{"formula": "Ba2S3SeTi", "sg": "Immm", "case": "tellurium atom occupying a selenium lattice site, 1/5 substitution", "xc": "HISS", "calculated widest gap in the density of states around EF [eV]": 0.680, "calculated HOMO-LUMO energy gap ΔEHL [eV]": 0.680}
{"formula": "BeMgTe4Zn2", "sg": "P3m1", "case": "gallium atom occupying a zinc lattice site (site 1 of 2), 1/8 substitution", "xc": "DD-RSH-CAM", "remark": "doubtful", "calculated widest gap in the density of states around EF [eV]": 1.246, "total spin magnetic moment of the cell [Bohr magnetons]": 0.500, "maximum site-projected spin moment [Bohr magnetons]": 0.129}
{"formula": "AgF6Rb2Sc", "sg": "R-3", "xc": "r²SCANh", "calculated widest gap in the density of states around EF [eV]": 4.873, "calculated HOMO-LUMO energy gap ΔEHL [eV]": 4.873}
{"formula": "AgHS", "sg": "Aem2", "case": "selenium atom occupying a sulfur lattice site, 1/8 substitution", "xc": "r²SCANh", "calculated widest gap in the density of states around EF [eV]": 2.737, "calculated HOMO-LUMO energy gap ΔEHL [eV]": 2.737}
{"formula": "monoclinic Ga2S3", "sg": "Cc", "case": "sodium atom occupying a gallium lattice site (site 1 of 2), 25% Na substitution", "xc": "LDA (VWN)", "calculated widest gap in the density of states around EF [eV]": 2.058, "calculated HOMO-LUMO energy gap ΔEHL [eV]": 2.058, "measured": "undoped Ga2S3 (Cc): band gap = 3.2 eV"}
{"formula": "zinc-blende SeZn", "sg": "F-43m", "case": "scandium atom occupying a zinc lattice site, 1/16 substitution", "xc": "DFT-HSE06", "remark": "doubtful: the moment doesn't fit the electron count, so bands are partly filled on this k-mesh", "calculated widest gap in the density of states around EF [eV]": 2.477, "calculated HOMO-LUMO energy gap ΔEHL [eV]": 0.000, "total spin magnetic moment of the cell [Bohr magnetons]": 0.750, "maximum site-projected spin moment [Bohr magnetons]": 0.521, "measured": "undoped SeZn (F-43m): band gap = 2.8 eV (0 K)"}
{"formula": "Cu3FS3Te", "sg": "R3m", "case": "neutral sulfur vacancy, calculated in a cell of 32 atoms", "xc": "vdW-DF3-opt1", "calculated widest gap in the density of states around EF [eV]": 0.364, "calculated HOMO-LUMO energy gap ΔEHL [eV]": 0.364}
{"formula": "H5K3Pt", "sg": "P4/mbm", "case": "iron atom occupying a platinum lattice site, 1/4 substitution", "xc": "PBEsol+SOC", "remark": "doubtful", "calculated widest gap in the density of states around EF [eV]": 1.006}